Calculated properties

## In2S (Cmcm), -4.5% biaxial strain in the (001) plane
DFT (r2SCAN) results
remark: without LO-TO splitting
highest-frequency Γ mode without LO–TO splitting: 220 1/cm

## ordered Cs<sub>0.25</sub>Rb<sub>0.75</sub>Sr<sub>0.5</sub>Ca<sub>0.5</sub>As (Fmm2, #42), pressurized to 0.5 GPa
PET-OMat-S (machine-learned potential) results
cell volume per atom: 37.7 Å3/atom

## SrTaP<sub>2</sub>O<sub>8</sub> (C2/m, #12), (001)-plane biaxial strain: +1%
PET-OMAD-S (machine-learned potential) results
remark: without LO-TO splitting
highest-frequency Γ mode without LO–TO splitting: 1165 1/cm

## Ta<sub>4</sub>NiAl (I422, #97)
hybrid DFT (HSE06) results
density of states within about 0.2 eV of the Fermi energy: 0.766 states/eV per atom

## BeNa2I3Br (Cm), lattice parameters set to BeAg2I3Br values
PBE0 results
calculated band-gap energy: 5.53 eV

## ordered PbS<sub>0.25</sub>Se<sub>0.25</sub>Te<sub>0.5</sub> (R3m, #160), pressurized to 3 GPa
DFT (PBEsol) results
lowest optical phonon frequency at Γ (imaginary shown as negative): 43.31 1/cm

## Ti<sub>3</sub>Zn<sub>2</sub>Sn (P4/mmm, #123)
DFT (r2SCAN) results
density: 6.572 g cm⁻³
average distance from each atom to its closest neighbor: 2.772 Å
lattice parameter a: 2.922 Å
lattice parameter c: 11.63 Å
average distance from the Sn site to its 12 nearest neighbors: 2.987 Å

## Cs<sub>2</sub>MoF<sub>5</sub> (P4/mmm, #123), (001)-plane biaxial strain: -0.75%
r²SCAN+SOC results
remark: not the ground state
largest local spin magnetic moment μ<sub>spin</sub>: 2.560 Bohr magnetons
maximum on-site orbital magnetic moment (absolute value): 0.060 Bohr magnetons